First-principles data

compound  symmetry  system  method  remark  result
La2TbAg  I4/mmm  -  PBEsol  -  lattice parameter along the a axis 5.194 angstrom; unit cell dimension c 17.08 angstrom; crystallographic density D$_x$ 7.849 g/cc; average distance from each atom to its closest neighbor 3.240 angstrom; shortest Ag–X distance (X any atom) 3.112 angstrom
intermetallic NiCo$_2$CuAl$_4$  R$\bar{3}$m  -  MACE-MPA-0 (machine-learned potential)  -  volume 12.0 Å³ per atom
Al$_4$PAs$_3$  Amm2  -  r2SCAN+D4  -  directional harmonic mean hole mass ⟨1/m$_h$*⟩⁻¹ 0.289 m_e
C$_2$HgN$_2$  I$\bar{4}$2d  shear strain of +1.5% between the [110] and [001] directions  optB88-vdW  -  electron band mass 1.39 m_e
HfAgZn2  Fm-3m  -  r2SCAN  -  electronic DOS in a window of about ±0.2 eV centered on the Fermi energy 0.431 states/eV per atom; mean Fermi speed 5.582 10⁵ m/s
WGe$_4$C$_5$  R3m  -  GFN1-xTB (tight binding)  -  electronic DOS in a window of about ±0.2 eV centered on the Fermi energy 0.090 states/eV per atom
intermetallic TaPd$_2$Au  I4/mmm  in the unit cell of TaPd$_2$Cu  HSE06  -  θ$_D$ from elastic constants 347.5 K
W3N  P6322  -  r2SCAN  -  volume 13.3 Å³ per atom
lanthanum aluminum lutetium oxide (La$_2$AlLuO$_6$)  Pm  -1% strain applied along the [001] axis  HSE06@PBE  -  theoretical lowest direct bandgap 5.162 eV
W4NiGaS8  F-43m  -  r2SCAN  without LO-TO splitting  highest Γ-point phonon frequency 574 cm-1
nickel zinc oxide (Ni$_3$ZnO$_7$)  R$\bar{3}$  under biaxial strain of -1% in the (0001) plane  PBEsol  -  electron band mass 1.58 m_e
B2 AgSc  Pm-3m  -0.5% biaxial strain in the (001) plane  PET-OMat-S (machine-learned potential)  -  E$_{strain}$ 0.155 meV/atom; avg. in-plane stress (+ = tension) -0.237 GPa